We ran DFT-r2SCAN on PtNiHfMg (F4̄3m, cubic) and found that its Hf-5d N(E_F) per eV per Hf atom is 0.63, its Ni-3d N(E_F) per eV per Ni atom is 0.47 and its Pt-5d N(E_F) per eV per Pt atom is 0.23. We ran DFT-r2SCAN on AlRhNiMn (F4̄3m, cubic) and found that its L* (CIELAB colour) is 75, its redness (a*) is 2, its CIELAB b* is 8 and its chroma (C*_ab) is 9. We ran DFT-r2SCAN on Ta2MnB2 (Immm) and found that its bare plasma frequency ω_pl is 3.28 eV, its √⟨v_F²⟩ is 3.13 ×10⁵ m/s, its ρλ is 15.9 ×10⁻¹⁶ Ω m², its plasma frequency along the direction where it is lowest is 2.65 eV, its highest plasma frequency ω_p in any direction is 3.81 eV and its ρ × λ (best axis) is 12.1 ×10⁻¹⁶ Ω m². We ran DFT-r2SCAN on CuPtPdFe (I4̄m2, tetragonal) and found that its formation energy per atom is -0.3 eV atom⁻¹. When Ag2ZnNiF6 (P-1) is calculated with r2SCAN+U, the mean Ni spin magnetic moment including the spin polarization it induces is 2 μ_B. We ran DFT-r2SCAN on InPt₂Pr₂ (P4/mbm, tetragonal) and found that its ⟨V_Bader⟩(Pr) is 20.0 Å3, its ⟨V_Bader⟩(Pt) is 27.0 Å3 and its ⟨V_Bader⟩(In) is 27.2 Å3. When Ta₃Zr₄ (P6/mmm, hexagonal) is calculated with DFT-r2SCAN, the C11 is 164 GPa, the C12 is 129 GPa, the C13 is 99.4 GPa, the C33 is 181 GPa and the C44 is 31.7 GPa. When Bi2HfF11 (Ibam) is calculated with DFT-r2SCAN, the ρλ figure of merit along the worst transport axis is 916 ×10⁻¹⁶ Ω m². When C₁₄H₂₆N₂O₁₀ (P1, triclinic) is calculated with r2SCAN+rVV10, the m_e* is 37.00 m₀. We ran r2SCAN+rVV10 on HfBa₂Se₄ (P2₁/m, monoclinic) and found that its calculated minimum vertical gap between the valence and conduction bands is 2.43 eV and its calculated E_g (with SOC) is 2.41 eV. When Ti₂SrBaOSe₂F₂ (I4mm, tetragonal) is calculated with DFT-r2SCAN, the mean net atomic charge of Ba from Bader analysis is 1.56 e, the mean net atomic charge of Sr from Bader analysis is 1.64 e, the mean net atomic charge of Ti from Bader analysis is 1.39 e, the mean net atomic charge of O from Bader analysis is -1.44 e, the mean net atomic charge of Se from Bader analysis is -1.40 e and the mean net atomic charge of F from Bader analysis is -0.86 e. We ran DFT-r2SCAN on Sc9In2Al (P4/mmm) and found that its compression modulus is 66 GPa.